Simulation summary

Q: What does r2SCAN+D3(BJ) give for Bi3InS6 (space group R3m) (+4.5% biaxial strain in the (0001) plane, other dimensions held)?
A: The average nearest-neighbor distance is 2.764 angstrom, the shortest Bi–neighbor distance in the first coordination shell is 2.745 angstrom and the longest center-to-vertex distance in the Bi coordination polyhedron is 3.014 angstrom.